First-principles data

- IrO2, (100) film, about 9 Å thick, with Se for the outermost O: r2SCAN work function 5.13 eV